Chevrel-phase Mo₃S₄, S-site Cl (3-fold site), 1 in 16
functional: r2SCAN meta-GGA
lattice constant a: 9.299 Å
lattice constant c: 10.85 Å
mean distance from the doped site to its 3 nearest neighbours: 2.518 Å
change in volume per atom: 0.084 %

(010) PtPdRb₂O₄ surface (Amm2, No. 38), 12.1 Å film
functional: SevenNet-l3i5 (machine-learned potential)
surface energy: 0.16 J/m²

ordered Ga₀.₅Al₀.₅P₀.₂₅Sb₀.₇₅ (Cm, No. 8)
functional: DFT (PBEsol)
remark: without LO-TO splitting
highest zone-center phonon frequency: 358 cm⁻¹

NbGe (P213)
functional: OFR2
theoretical band gap: 0.00 eV